Simulation summary

We ran SevenNet-0 (machine-learned potential) on MgScGaO4 in R3m, rhombohedral and found that its bulk modulus K is 149 GPa.